Hf<sub>2</sub>ZrGa<sub>3</sub>Al<sub>6</sub> (Fmmm)
functional: PBEsol
bulk modulus K: 113 GPa

TiTaHfAl<sub>5</sub> (P4/mmm)
functional: PBEsol
bulk modulus K: 123 GPa

Al<sub>3</sub>BN<sub>2</sub>P<sub>2</sub> (P-4m2)
functional: LDA
bulk modulus K: 154 GPa

Ti<sub>3</sub>Te (Pm-3n)
functional: PET-OMAD-S (machine-learned potential)
bulk modulus K: 116 GPa